First-principles data

Compound; Space group; System; Functional; Remark; Result
(001) Al3 Fe1 Mn2 surface; P4/mmm, #123; sites: 1; RPA, on RPBE's structures; -; adsorption energy of H in the RPA -0.24 eV
(001) Ir1 Mo2 Nb3 Te8 surface; P1, #1; sites: 1; RPA, on RPBE's structures; relaxed again to a volume 11% larger than its try's; "adsorption energy of H in the RPA -0.31 eV; adsorption energy of S in the RPA -0.83 eV; adsorption energy of H less that of S in the RPA 0.53 eV"
(101) Mn1 Si4 Ta1 surface; P4/mmm, #123; sites: 1; RPA, on RPBE's structures; -; adsorption energy of H in the RPA -0.28 eV
(001) C3 Hf2 N1 Ta2 surface; P4/mmm, #123; sites: 1; RPA, on RPBE's structures; -; "adsorption energy of H in the RPA -0.16 eV; adsorption energy of N in the RPA 0.09 eV; adsorption energy of H less that of N in the RPA -0.25 eV"
(100) rock salt hafnium mononitride surface; -; sites: 1; RPA, on RPBE's structures; -; adsorption energy of H in the RPA -0.51 eV
(31-1) Cu5 Pt2 surface; C2/m, #12; -; RPA, on RPBE's structures; -; "adsorption energy of H in the RPA -0.50 eV; adsorption energy of CO in the RPA -1.44 eV; adsorption energy of H less that of CO in the RPA 0.94 eV"
Rh2InGa; P4/mmm; (102) surface, sites: 1; RPA, on RPBE's structures; -; adsorption energy of H in the RPA -0.38 eV
Sc2Ti2Cu2C3; P-3m1; (0001) surface, sites: 1; RPA, on RPBE's structures; -; adsorption energy of H in the RPA -0.08 eV